LAK on r2SCAN geometries run on a-InGaZnO (In:Ga:Zn = 2:3:1), Ga atom (bonded to 4 O; 3.42 Å from the defect) at an O vacancy holding one H (charge +1; as H on metal; the missing O was bonded to 1 In and 2 Ga; nearest metals Ga at 1.8 Å, In at 2.2 Å, Ga at 2.9 Å, Ga at 3.4 Å and Ga at 3.6 Å) (remark: such values missed their lab check; a learned potential made the glass; includes a lasting rearrangement of the glass) finished: C_Q (e²qQ/h) of ⁷¹Ga = 11.9 MHz
DFT-r2SCAN run on amorphous Ga2O3, Ga atom (bonded to 4 O at 1.83 to 1.89 Å), defect-free, quenched sample 4 (remark: such values missed their lab check; a learned potential made the glass; the sign means little, as η is near 1) finished: C_Q (e²qQ/h) of ⁷¹Ga = 10.4 MHz, asymmetry parameter η of the electric field gradient tensor = 0.90
LAK on r2SCAN geometries run on amorphous InGaZnO4 (cooled at 270 K/ps), Ga atom (neighbours O at 1.88, 1.88, 1.97 and 2.02 Å; H at 1.79 Å; nearest metal Zn at 2.94 Å; 1.53 Å from the defect) at an O vacancy holding one H (charge +1; as H on metal; the missing O was bonded to 2 In and 1 Ga; nearest metals Ga at 1.5 Å, In at 2.2 Å, In at 2.7 Å, Ga at 3.5 Å and Ga at 3.6 Å) (remark: such values missed their lab check; a learned potential made the glass) finished: C_Q (e²qQ/h) of ⁷¹Ga = 14.7 MHz, asymmetry parameter η of the electric field gradient tensor = 0.85
HSE06 on r2SCAN geometries run on a-InGaZnO (In:Ga:Zn = 1:3:2), Ga atom (bonded to 5 O; 3.39 Å from the defect) (the lower in coupling of 2 such) at interstitial H (charge +1; as a hydroxyl; nearest metals Ga at 2.5 Å, Zn at 2.7 Å, In at 2.8 Å, Ga at 3.4 Å and Ga at 3.4 Å) (remark: such values missed their lab check; a learned potential made the glass) finished: C_Q (e²qQ/h) of ⁷¹Ga = -19.6 MHz
DFT-r2SCAN run on amorphous In-Ga-Zn oxide (In:Ga:Zn = 1:4:1), Ga atom (neighbours O at 1.88, 1.95, 1.96 and 2.21 Å; H at 1.53 Å; nearest metal Ga at 3.05 Å; 1.53 Å from the defect) at an O vacancy holding two H (charge 0; as two H on metals; the missing O was bonded to 1 In and 2 Ga; nearest metals Ga at 2.1 Å, Ga at 2.4 Å, In at 2.5 Å, Ga at 2.9 Å and Ga at 3.3 Å) (remark: such values missed their lab check; a learned potential made the glass) finished: C_Q (e²qQ/h) of ⁷¹Ga = -28.6 MHz, asymmetry parameter η of the electric field gradient tensor = 0.59
HSE06 on r2SCAN geometries run on amorphous In-Ga oxide (In:Ga = 1:2), Ga atom (with a share of the trapped electrons; neighbours O at 1.88, 1.88 and 1.92 Å; nearest metal In at 2.68 Å; 1.49 Å from the defect) at an O vacancy (charge 0; the missing O was bonded to 2 In and 2 Ga; nearest metals Ga at 1.5 Å, In at 1.9 Å, In at 2.3 Å, Ga at 2.5 Å and Ga at 3.4 Å) (remark: such values missed their lab check; a learned potential made the glass; the sign means little, as η is near 1) finished: C_Q (e²qQ/h) of ⁷¹Ga = 16.5 MHz, asymmetry parameter η of the electric field gradient tensor = 0.93
DFT-r2SCAN run on a-InGaZnO (In:Ga:Zn = 1:2:1), Ga atom (bonded to 5 O; to 4 O without the defect; 3.95 Å from the defect) at interstitial H (charge -1; as a hydroxyl; nearest metals Ga at 2.3 Å, In at 2.4 Å, Ga at 2.6 Å, Zn at 2.6 Å and In at 2.6 Å) (remark: such values missed their lab check; a learned potential made the glass; metals trap two of the electrons, and in HSE06 such forms are almost never as stable as charge +1; includes a lasting rearrangement of the glass) finished: C_Q (e²qQ/h) of ⁷¹Ga = -20.2 MHz, asymmetry parameter η of the electric field gradient tensor = 0.37
DFT-r2SCAN run on a-InGaZnO (In:Ga:Zn = 4:2:3), Ga atom (with a share of the trapped electrons; neighbours O at 1.87, 1.94, 1.97 and 2.32 Å; nearest metal In at 2.78 Å; 1.45 Å from the defect) at an O vacancy (charge 0; the missing O was bonded to 2 In and 1 Ga; nearest metals Ga at 1.4 Å, In at 1.8 Å, In at 2.3 Å, Zn at 2.7 Å and Zn at 3.4 Å) (remark: such values missed their lab check; a learned potential made the glass; the sign means little, as η is near 1) finished: C_Q (e²qQ/h) of ⁷¹Ga = -12.5 MHz, asymmetry parameter η of the electric field gradient tensor = 0.78